Simulation summary

Crystal; Symmetry; Theory; Result
Nb2MoB6; P6/mmm; r²SCAN; "hyperbolic spectral bandwidth Δ(ħω) 0.00 eV; mean imaginary part of the interband dielectric function from 800 to 2500 nm 59"
Ta3Rh5; Cmmm; r²SCAN; "real relative permittivity (n² − k²) at 633 nm 8.8; optical dielectric constant (imaginary part, 633 nm) 28"